Calculations on a C atom (in C4H12NO3Si; bonded to 2 H, O and N) of the adsorbed product of the step O-SiMe2(NMe2)* + O3 → O-SiMe2(NMeCH2-OOOH)* (earlier: SiMe2(NMe2)2 binds at O-H and loses NMe2 as HNMe2) on SiO₂(101) (α-cristobalite, single SiOH: 4.9 nm⁻²) (coverage 0.61 per nm²) with HSE06 ΔSCF on r2SCAN+rVV10 geometries (remark: not checked against measurements; the product may have lower forms) yield a core-level C 1s binding-energy shift (relative to C bonded to 3 H and N in gaseous SiMe2(NMe2)2) of 2.42 eV.